amorphous In-Zn oxide (In:Zn = 1:2), O atom (bonded to 1 In and 3 Zn at 1.88 to 2.08 Å), defect-free, quenched sample 2 / r2SCAN with semicore states (remark: such values missed their lab check; a learned potential made the glass) / oxygen-17 quadrupolar coupling C_Q: -3.32 MHz